First-principles data

When the (100) surface of Sc2Ni2In (P4/mbm) (3.5 Å film) is calculated with PBEsol, the workfunction is 3.21 eV. We ran vdW-DF-cx on the (100) surface of PdNi (Pmmn) (8.1 Å film) and found that its workfunction is 4.48 eV. When the LaScH4(11-20) surface (R-3m, no. 166) (3.7 Å film) is calculated with PBE, the workfunction is 2.22 eV. We ran WC on an ultrathin sheet of Ti3WTe6S2 (remark: doubtful) and found that its workfunction is 4.98 eV. When the rhombohedral molybdenum diboride(11-20) surface (6.0 Å film) is calculated with PBE, the workfunction is 4.78 eV. When the (10-10) surface of ZrN (zirconium nitride) (P63/mmc, no. 194) (10.9 Å film) is calculated with PBE, the workfunction is 3.21 eV. In experiments on ZrN (Fm-3m), the work function is 3.9 eV. When the (101) surface of LaRu2P2 (I4/mmm) (7.6 Å film) is calculated with r²SCAN (remark: doubtful: the cells may differ in a second way, such as a distortion that only some of them made, so their differences needn't come from the stated change), the workfunction is 4.66 eV. We ran r²SCAN on the SrLaCuO4(100) surface (I4mm, no. 107) (7.6 Å film) and found that its workfunction is 3.72 eV.